Simulation summary

Crystal, Space group, Theory, Remark, Energy of mixing from Bi2Se3 and Bi2S3 in the R-3m structure [meV/atom]
Bi4Se3S3, P2/m, PW91, doubtful: it includes the strain energy of another functional's geometry, 6.177